threefold-coordinated Si with two C and one O neighbours near the SiO2/3C-SiC(001) interface, 0.8 Å into the 3C-SiC from interface 1, total charge 0, reaction: Si• + HF → Si-F + H | HISS (remark: one path at one site in one model; the released atom ends up bonded, not free; not checked against measurements) | Ea,fwd: 1.60 eV